compound & space group & case & method & remark & surface formation energy [J/m2] \\
\hline
Mg6PtAg2 & P-3m1 & (10-11) surface, 3.7 Å film & mBEEF & doubtful: it includes the strain energy of another functional's geometry & 0.94 \\
Li2ZnSiS4 & I-4 & (100) surface, 13.8 Å film & PET-OMat-S (machine-learned potential) & - & 0.51 \\
Mg₆MnGa₂ intermetallic & P-62m, #189 & (10-10) facet, slab thickness = 13.9 Å & r2SCAN & not the ground state & 0.75 \\
lead tin sulfide (Pb₅SnS₆) & P2/m, #10 & (110) facet, slab thickness = 3.6 Å & MACE-MPA-0 (machine-learned potential) & - & 0.38 \\
TaNb₅W₂ intermetallic & I4/mmm, #139 & (100) facet, slab thickness = 6.9 Å & r2SCAN & - & 2.61 \\
Sr₂Cu intermetallic & C2/m, #12 & (010) facet, slab thickness = 4.3 Å & PBEsol & - & 0.56 \\
NbVRu2 & P4/mmm & (110) surface, 4.1 Å film & PET-MAD-S 1.6 (machine-learned potential) & - & 2.71 \\
(11-20) HgSe₂Te₃Zn₄ surface & R3m, #160 & slab thickness = 8.5 Å & r2SCAN & - & 0.21 \\
hafnium molybdenum carbide (Hf₂Mo₂C₃) & C2/m, #12 & (001) facet, slab thickness = 15.6 Å & HSE06 & doubtful: it includes the strain energy of another functional's geometry & 2.43 \\
rubidium potassium cadmium oxide (RbKCdO₂) & I4mm, #107 & (110) facet, slab thickness = 11.3 Å & WC & doubtful: it includes the strain energy of another functional's geometry & 0.25 \\
rubidium potassium cadmium phosphide (Rb₂K₂CdP₂) & R-3m, #166 & (11-20) facet, slab thickness = 5.8 Å & SG4 & doubtful: it includes the strain energy of another functional's geometry & 0.18 \\
(010) Al₃AsGa₂P₄ surface & Imm2, #44 & slab thickness = 3.9 Å & rSCAN & doubtful: it includes the strain energy of another functional's geometry & 0.74 \\